{"formula": "MnFePtNi", "sg": "Pmmm, orthorhombic", "case": "+3% biaxial strain in the (010) plane", "xc": "DFT-PBEsol", "remark": "not the ground state", "magnetization M [μ_B/atom]": 1.42}
{"formula": "FeIrPtNi", "sg": "P2/m, monoclinic", "case": "on the lattice of FeCoPtNi", "xc": "DFT-PBEsol", "magnetization M [μ_B/atom]": 0.93}
{"formula": "TiNbS₄", "case": "two-dimensional structure, on the lattice of CoNbS4", "xc": "DFT-PBE", "magnetization M [μ_B/atom]": 0.07}
{"formula": "Ti3Mn3Sn2", "sg": "P-6m2", "xc": "revTPSS", "remark": "doubtful", "magnetization M [μ_B/atom]": 0.50}
{"formula": "HFeO₂", "sg": "P1̄, triclinic", "xc": "revTPSS", "magnetization M [μ_B/atom]": 0.00}
{"formula": "vanadium trichloride", "case": "two-dimensional structure", "xc": "HSE03", "remark": "not the ground state", "magnetization M [μ_B/atom]": 0.00}
{"formula": "MnCo₄In", "sg": "P6₃mc, hexagonal", "xc": "DFT-PBE", "magnetization M [μ_B/atom]": 1.58}
{"formula": "FePtGe2", "sg": "P21", "case": "+2.4% biaxial strain in the (001) plane, other dimensions held", "xc": "DFT-r2SCAN", "magnetization M [μ_B/atom]": 0.00}
{"formula": "manganous chloride", "sg": "C2/m, monoclinic", "xc": "DFT-HSE06", "magnetization M [μ_B/atom]": 0.00}
{"formula": "SrNiInF₇", "sg": "C2/c, monoclinic", "xc": "DFT-r2SCAN", "magnetization M [μ_B/atom]": 0.20}
{"formula": "Na₃Ni₃MnO₈", "sg": "R3̄m, rhombohedral", "xc": "DFT-r2SCAN", "magnetization M [μ_B/atom]": 0.40}
{"formula": "VWS₃Te", "sg": "P3m1, trigonal", "xc": "PBE+D3(BJ)", "magnetization M [μ_B/atom]": 0.11}
{"formula": "CsCl-type iron monoaluminide", "case": "-2% uniaxial strain along [001]", "xc": "DFT-PBEsol", "magnetization M [μ_B/atom]": 0.35}
{"formula": "L12 Pd₃Fe", "measured": "saturation moment per atom = 1 μB (Cu3Au type, approximate value)", "xc": "DFT (LDA)", "magnetization M [μ_B/atom]": 1.05}
{"formula": "Re2Se4Cl5", "sg": "P1", "xc": "DFT (LDA)", "magnetization M [μ_B/atom]": 0.09}
{"formula": "SrMn2Ta2O9", "sg": "Cmc21", "xc": "PBE+U", "magnetization M [μ_B/atom]": 0.57}
{"formula": "SrMn₂BiO₆", "sg": "I4mm, tetragonal", "case": "spins alternating (101) planes", "xc": "DFT (LDA)", "magnetization M [μ_B/atom]": 0.09}
{"formula": "tetragonal Ba₂CoSi₂O₇", "case": "+4.5% shear strain between [110] and [001]", "xc": "DFT-PBEsol", "magnetization M [μ_B/atom]": 0.25}
{"formula": "iron monoantimonide", "sg": "P6₃/mmc, hexagonal", "case": "spins ferromagnetic", "xc": "DFT (LDA)", "magnetization M [μ_B/atom]": 0.64}
{"formula": "La2FeAlO6", "sg": "P4/mmm", "case": "at 6 GPa", "xc": "rSCAN", "remark": "doubtful", "magnetization M [μ_B/atom]": 0.46}
{"formula": "manganese disulphide", "sg": "R3̄m, rhombohedral", "xc": "rev-vdW-DF2", "magnetization M [μ_B/atom]": 0.93}
{"formula": "Fe2Ru2Ni", "sg": "I4mm", "xc": "revTPSS", "magnetization M [μ_B/atom]": 1.06}
{"formula": "La₂CoTiO₆", "sg": "Fm3̄m, cubic", "xc": "DFT-PBEsol", "remark": "not the ground state", "magnetization M [μ_B/atom]": 0.29}
{"formula": "La₂FeScO₆", "sg": "P4/mmm, tetragonal", "case": "at 10 GPa", "xc": "DFT-HSE06", "magnetization M [μ_B/atom]": 0.30}